First-principles data

Calculations on a neutral vacancy on the Pd sublattice in PdSbF6 (space group Fm-3m) (supercell of 32 atoms) with r2SCAN+SOC yield a density of states within about 0.4 eV of the Fermi level of 0.464 states/eV per atom.

With DFT (r2SCAN), we obtain for In5N2As2Sb (space group Cm) a density of states within about 0.4 eV of the Fermi level of 0.115 states/eV per atom.

With DFT (r2SCAN), we obtain for a neutral Ge vacancy in Sc4GeS2 (space group P21/m) (28-atom cell, from the pure elements) a defect formation energy of 3.0 eV.

With BEEF-vdW, we obtain for a (10-11)-oriented RuIr2Co2 surface (space group R-3m) (9.1 Å thick film) a density of states within about 0.2 eV of the Fermi level of 1.538 states/eV per atom, a spin polarisation near the Fermi level of -19.43 % and a largest spin moment on one atom of 1.798 μB.

With rMS-RPBEl, we obtain for a (010)-oriented HfIn2 surface (space group Cmmm) (6.7 Å thick film) (remark: doubtful: it includes the strain energy of another functional's geometry) a surface energy of 1.2 J/m².

With DFT-PBEsol, we obtain for BaZnSeS (space group P2/m) a shear modulus (Hill average) of 14.14 GPa, a Young's modulus (Hill average) of 36.24 GPa, an energy of mixing from BaZnSe2 and BaZnS2 in the P42/m structure of -0.323 meV/atom, a Poisson's ratio (Hill average) of 0.282, a longitudinal speed of sound in a polycrystal of 3.385 km/s and a transverse speed of sound in a polycrystal of 1.865 km/s.

Calculations on InGaF6 (space group R-3) with DFT (r2SCAN) yield a lattice constant a of 5.103 Å, a lattice constant c of 13.82 Å, a density of 4.773 g/cm³, a mean distance to the nearest neighbour of 1.913 Å and a shortest distance between two atoms of 1.889 Å.

With DFT (LDA), we obtain for a (110)-oriented GeTe2 surface (space group I-42d) (6.2 Å thick film) a work function of 4.8 eV.

Calculations on a neutral Cr self-interstitial in AgCrTiS4 (space group P2/m) (supercell of 28 atoms) with DFT (r2SCAN) (remark: doubtful: the moment doesn't fit the electron count, so bands are partly filled on this k-mesh) yield a net spin moment of the cell of 16.3 μB and a largest spin moment on one atom of 3.822 μB.

With PBEsol+D3(BJ)-ATM, we obtain for a (001)-oriented Ca2SiS4 surface (space group Fddd) (11.2 Å thick film) an electron affinity of 3.4 eV.

With DFT (r2SCAN), we obtain for Bi substituting for Ge in BaInAuGe2 (space group I4mm) (1 in 10) a substitution energy of 0.0 eV.

With DFT-PBEsol, we obtain for MnFe3 (space group P6_3/mmc) (remark: doubtful; without LO-TO splitting) a top optical phonon of 316 cm⁻¹.